Computed values

Calculations on the gas-phase ion-pair formation e⁻ + SiMe(CF3) → Si(CF3)⁺ (rearranged) + CH3⁻ + e⁻ with ωB97M-V//ωB97X-D3(BJ) (remark: not checked against measurements) yield a thermochemical threshold energy at 0 K of 9.68 eV.

Calculations on electron-impact ion-pair formation from gas-phase TiF3Cl giving TiF2Cl⁺ and F⁻ with B2GP-PLYP-D3(BJ)//ωB97X-D3(BJ) (remark: not checked against measurements) yield a thermochemical threshold energy at 0 K of 11.44 eV.